r²SCAN+rVV10 predicts that the (100) facet of tetragonal MgCdSn2As4 (space group I-4, tetragonal) has a specific surface energy of 0.78 J/m2.